{"compound": "amorphous SiO2 with 4.1 OH per nm²", "system": "reaction O-H* + Mo(PhEt)2 → O-Mo(PhEt)(PhEt·H)* (Mo(PhEt)2 = bis(ethylbenzene)molybdenum) at a full inhibitor layer of trimethoxy(propyl)silane (bound by Si(nPr)(OMe)3 + H* → SiC5H13O2* + CH4O; 2.8 per nm²), less one molecule per cell,, 1.45 nm² cell", "method": "HSE06-D3(BJ)//r²SCAN+rVV10", "remark": "not checked against measurements; an unconfirmed saddle; one patch of a glass that a learned potential made; the slab has a lower form", "ETS relative to the separated reactants [eV]": 0.93, "ETS − EIS, with the adsorbed state as initial state (IS) [eV]": 1.86, "inhibitor-induced shift in transition-state energy (inhibited minus uninhibited surface, each at its best site) [eV]": 1.02}
{"compound": "AlCl₃/Ge(100) adsorption system, bare p(2×2) substrate with buckled dimers", "system": "coverage 0.78 × 10¹⁴ cm⁻², molecular state", "method": "r²SCAN+rVV10", "remark": "this method missed its lab check; counts from the monomer, though the vapour can be largely dimers", "adsorption energy E_ads (negative = exothermic) [eV]": -1.78}
{"compound": "aqueous ligand substitution [VO(O₂)₂(H₂O)]⁻ + H₂O₂ → [VO(H₂O₂)(O₂)₂]⁻ + H₂O", "system": "ligand, in any protonation state: peroxide", "method": "ωB97M-V/SMD//B3LYP-D4 with 12 explicit outer waters plus a DLPNO-CCSD(T) correction found without them", "remark": "not checked against measurements, and ωB97M-V/SMD's mean absolute error on binding constants is 1.8 log units", "log10(Keq) at T = 25 °C": -4.4}
{"compound": "Cl loss from HfFCl₃⁺ to give HfFCl₂⁺ in the gas phase", "method": "ωB97M-V//ωB97X-D3(BJ)", "remark": "not checked against measurements", "dissociation energy D_0 [eV]": 1.62}
{"compound": "monoclinic P21/c HfO₂ with 9.38% cation-site Mg doping and 4.69% of O sites vacant for charge compensation", "system": "zero stress, one Hf₂₉Mg₃O₆₁ special quasirandom structure (SQS)", "method": "r²SCAN", "remark": "not checked against measurements", "⟨ε∞⟩": 4.35}
{"compound": "cubic MgO (magnesia)", "space_group": "Fm3̄m", "system": "Ti at the Mg position, energetically preferred configuration in each charge state", "method": "HSE", "remark": "the supercell may bias an open shell's anisotropy; not checked against measurements", "hydrostatic strain-induced shift in formation energy for charge state q = +1 at ΔV/V = -1.5%, with EF at the valence band maximum [meV]": 34, "hydrostatic strain-induced shift in formation energy for charge state q = +1 at ΔV/V = +1.5%, with EF at the valence band maximum [meV]": -31, "E_f(ε) − E_f(0) for charge state q = +1 with EF at the VBM, biaxial strain ε = -2% in the (001) plane, most favorable orientation [meV]": 102, "E_f(ε) − E_f(0) for charge state q = +1 with EF at the VBM, biaxial strain ε = +2% in the (001) plane, most favorable orientation [meV]": -62, "strain-induced shift in formation energy for the lowest-energy defect orientation, uniaxial stress along [110], -1% strain, q = +1, EF = E_VBM [meV]": 42, "strain-induced shift in formation energy for the lowest-energy defect orientation, uniaxial stress along [110], +1% strain, q = +1, EF = E_VBM [meV]": 22}
{"compound": "alpha-aluminium oxide", "space_group": "R3̄c", "system": "Ga at the Al position, charge +1, spin 1/2, about C1 symmetry, nucleus: Al with 6 O at 1.84 to 1.96 Å, 1.93 Å from the atom with the most spin", "method": "HSE", "quadrupole coupling constant CQ(²⁷Al) [MHz]": 3.19, "η": 0.88, "integrated spin magnetization in the atom's Voronoi volume [electrons]": -0.004, "s-projected spin magnetization within the atom's PAW sphere [electrons]": -0.002, "integrated p spin density inside the atomic PAW sphere [electrons]": -0.003, "d-orbital spin population in the atom's PAW sphere [electrons]": -0.001}
{"compound": "the gas-phase reaction SiF3(acac) → SiF3 + acac", "system": "acac: acetylacetonato", "method": "a collision-limit estimate on ωB97M(2)//PBE0-D3(BJ)", "remark": "not checked against measurements", "log10 k∞ (s⁻¹), upper bound, 200 °C": -30.2, "log10 k∞ (s⁻¹), upper bound, 300 °C": -21.3, "log10 k∞ (s⁻¹), upper bound, 400 °C": -15.0}
{"compound": "amorphous Si₃N₄ with 4.3 NH₂ and 4.3 NH per 100 Å² of surface", "system": "reaction [C5H7O2]* + WF6 → F* + [C5H7O2]WF5 at a full inhibitor layer of acetylacetone (enol) (bound by Hacac + NH2* → C5H7O2* + NH3; 3.4 per nm²), less one molecule per cell,, 1.16 nm² supercell", "method": "r²SCAN+rVV10", "remark": "not checked against measurements; from a constrained structure, not a true saddle; its edge-sharing tetrahedra may be unusually reactive; one patch of a glass that a learned potential made; the slab has a lower form", "ETS relative to the separated reactants [eV]": 1.93, "ETS − EIS, with the adsorbed state as initial state (IS) [eV]": 2.41}
{"compound": "gaseous CH2I⁻", "system": "singlet, anion of: iodomethyl radical", "method": "ωB97X-D3(BJ)", "Hirshfeld charge q(C) [e]": -0.50, "q_Hirshfeld per H atom [e]": -0.04, "Hirshfeld charge q(I) [e]": -0.42}
{"compound": "pristine Mo(110) compared to a-SiO₂ with a surface OH density of 4.1 per nm²", "system": "initial uptake of tricarbonyl(cycloheptatriene)molybdenum after the inhibitor (dimethylamino)trimethylsilane (100 Pa; a full layer wherever it stays), P_prec = 10 Pa", "method": "transition-state theory on optB88-vdW//r²SCAN+rVV10 (no better than guessing on published processes)", "remark": "r2SCAN+rVV10 missed its lab check on sticking probabilities; first steps on ideal surfaces, not a film's selectivity; one patch of a glass that a learned potential made; the slab has a lower form; this approach missed its lab check on selectivity; uptake on Mo(110) is rough; uptake on SiO2 is rough", "log10 of the Mo(110)/SiO₂ uptake rate ratio at 150 °C": 18.4, "log10 of the Mo(110)/SiO₂ uptake rate ratio at 250 °C": 14.4}
{"compound": "gas-phase reaction IrCp(CO)(py) → IrCp(CO) + pyridine", "system": "py: pyridine", "method": "ωB97M(2)//PBE0-D3(BJ)", "remark": "not checked against measurements; a ground state's spin is unsure", "DH_298 (bond dissociation enthalpy) [kJ/mol]": 196.0}
{"compound": "reaction Ti(N(CH3)2)2Cl* → Ti(N(CH3)2)2* + Cl* on Si-terminated C54-TiSi2(111)", "method": "harmonic transition-state theory on r²SCAN+rVV10//rev-vdW-DF2", "remark": "the same calculation in rev-vdW-DF2 missed its lab check on barriers", "200 °C forward rate constant, log10(k/s⁻¹)": 6.0, "300 °C forward rate constant, log10(k/s⁻¹)": 7.2, "400 °C forward rate constant, log10(k/s⁻¹)": 8.1, "log10 kb (s⁻¹ per site, unit coverages) at 300 °C": 11.3}
{"compound": "gas-phase electron-impact dissociative ionization GeCl₂(NH₂) + e⁻ → Cl⁺ + GeCl(NH₂) + 2e⁻", "method": "ωB97M-V//ωB97X-D3(BJ)", "remark": "not checked against measurements", "thermodynamic energy threshold E_thr at 0 K [eV]": 14.87}
{"compound": "5-layer stack of BN in Ab Ba Ac Cb Bc stacking", "system": "stacking written from the bottom layer up, anion sites capitalized", "method": "rev-vdW-DF2", "remark": "not checked against measurements", "V_2 − V_1 (mean electrostatic potential at each layer's atoms, layers numbered from the bottom) [mV]": 30.7, "V_3 − V_2 (mean electrostatic potential at each layer's atoms, layers numbered from the bottom) [mV]": 139.7, "V_4 − V_3 (mean electrostatic potential at each layer's atoms, layers numbered from the bottom) [mV]": 138.0, "V_5 − V_4 (mean electrostatic potential at each layer's atoms, layers numbered from the bottom) [mV]": -24.3}
{"compound": "PhSH adsorbed on bare θ-TaN(0001), ending in Ta", "system": "coverage 1.12 × 10¹⁴ cm⁻², molecular state", "method": "vdW-DF2", "remark": "the same calculation in r2SCAN+rVV10 missed its lab check; the surface is metastable, as it has a lower form; at best metastable, as a reacted form is lower in r2SCAN+rVV10", "adsorption energy E_ads (negative = exothermic) [eV]": -1.92}
{"compound": "MoP", "space_group": "P-6m2", "system": "free-standing 1.56 nm diameter [0001] nanowire, 42 atoms per repeat, as Mo21P21", "method": "RPBE on rescaled r²SCAN geometries", "remark": "not checked against measurements", "energy per atom relative to the bulk crystal at 0 K [eV/atom]": 0.475, "excess energy per unit nominal surface area at 0 K [J/m^2]": 2.03}
{"compound": "P42/nmc-phase ZrO₂ whose cation sites are 6.25% Pb and whose O sites are 3.12% vacant, the vacancies compensating the dopant", "system": "zero stress, one Zr₃₀Pb₂O₆₂ special quasirandom structure (SQS)", "method": "r²SCAN", "remark": "the same calculation in r2SCAN+rVV10 missed its lab check; the tetragonal cell is distorted, and is tetragonal only on average", "orientationally averaged static dielectric constant, clamped cell": 37.5, "lowest eigenvalue of the clamped static dielectric tensor": 32.9, "intermediate principal static dielectric constant (strain-clamped)": 33.5, "largest eigenvalue of the static dielectric tensor at fixed strain": 46.1}
{"compound": "bare Si(001)-2×1 surface", "system": "reaction AsH3(g) → AsH2* + H* (dissociative adsorption; AsH2 goes to the Si atom and H to the Sn atom) at the two atoms of one dimer (bare Si and bare Sn), 2.36 nm² surface cell", "method": "r²SCAN+rVV10", "remark": "not checked against measurements", "reactant adsorption energy (negative if bound) [eV]": -1.15, "E_rxn (product vs. separated reactants) [eV]": -1.72}
{"compound": "gas-phase ion-pair formation e⁻ + NiF(dmamp) → NiF⁻ + dmamp⁺ (rearranged) + e⁻", "system": "dmamp: 1-dimethylamino-2-methyl-2-propoxo", "method": "ωB97M-V//ωB97X-D3(BJ)", "remark": "not checked against measurements; a ground state's spin is unsure; an electronic state is unsure", "thermodynamic energy threshold E_thr at 0 K [eV]": 7.76}
{"compound": "the reaction OH* → H* + O* on Rh(211) precovered with 7.5 O per nm²", "system": "1.07 nm² cell", "method": "rev-vdW-DF2", "remark": "not checked against measurements", "reaction energy at infinite separation of the adsorbed species [eV]": 0.88}
{"compound": "SiF₃N(CH₃)₂(ads) → N(CH₃)₂(ads) + SiF₃(ads) on IrSi(011) with Si termination, axes b < a < c", "method": "harmonic transition-state theory on RPBE//rev-vdW-DF2", "log10 kb (s⁻¹ per site, unit coverages) at 300 °C": -1.1, "log10 of the reaction probability per incident gas molecule at 300 °C": -11.5}
{"compound": "aqueous [WO2(C2H4NO2)(OH)(H2O)]", "system": "distorted octahedral, singlet, ligand bound by 1 amine N and 1 carboxyl O; ligand, in any protonation state: glycinate", "method": "ωB97M-V/SMD//B3LYP-D4 with no outer waters", "HOMO eigenvalue [eV]": -10.525, "lowest unoccupied molecular orbital (LUMO) energy (state may be diffuse) [eV]": 0.574, "continuum solvation energy [kJ/mol]": -190.1, "molecular dipole moment [D]": 15.75}
{"compound": "TiN (100), bare", "system": "reaction [C6H6N]* + WCl5 → Cl* + [C6H6N]WCl4 at a full inhibitor layer of aniline (bound by aniline → C6H6N* + ½ H2; 4.5 per nm²), A = 1.78 nm², P = 10 Pa", "method": "transition-state theory on r²SCAN+rVV10", "remark": "not checked against measurements; an inhibitor lifts off the surface, over an unknown barrier; from a constrained structure, not a true saddle; with estimated vibrations", "log10 of the probability of reaction per gas-surface collision at 400 °C": 0.0}